[DFT-PBEsol] RuIr3Si8 in C2/m, on the lattice of RuCo3Si8: density of electronic states g(E) within roughly 0.4 eV on either side of the Fermi level = 0.336 states/eV per atom
[DFT-PBE] Ni2CuSn in P3m1, -4.5% biaxial strain in the (0001) plane: density of electronic states g(E) within roughly 0.4 eV on either side of the Fermi level = 0.571 states/eV per atom, strain-induced change in total energy = 52.68 meV atom⁻¹, avg. in-plane stress (+ = tension) = -13.56 GPa
[RPBE] ordered TiGe0.5Si1.5 in C222, +1.5% uniaxial strain along [001] (remark: doubtful: the average over energy may be far from the value at the Fermi level itself, and can even change the other way): density of electronic states g(E) within roughly 0.4 eV on either side of the Fermi level = 0.375 states/eV per atom
[DFT (LDA)] NbSSe3Ta in P3m1, -1.5% biaxial strain in the (0001) plane (remark: doubtful): density of electronic states g(E) within roughly 0.4 eV on either side of the Fermi level = 0.677 states/eV per atom
[DFT (r2SCAN)] Co2HfMoSi2 in Pmc2_1, +1.5% biaxial strain in the (001) plane: density of electronic states g(E) within roughly 0.4 eV on either side of the Fermi level = 0.545 states/eV per atom
[DFT (LDA)] Bi2Ge3Te6 in R3m, +0.5% biaxial strain in the (0001) plane: density of electronic states g(E) within roughly 0.4 eV on either side of the Fermi level = 0.251 states/eV per atom, strain-induced change in total energy = 0.303 meV atom⁻¹, avg. in-plane stress (+ = tension) = 0.373 GPa
[LAK] ordered Si0.5Ge2.5Sb4 in Pm: density of electronic states g(E) within roughly 0.4 eV on either side of the Fermi level = 0.315 states/eV per atom
[DFT-PBEsol] O6SeTe in Pmma (remark: doubtful): density of electronic states g(E) within roughly 0.4 eV on either side of the Fermi level = 0.497 states/eV per atom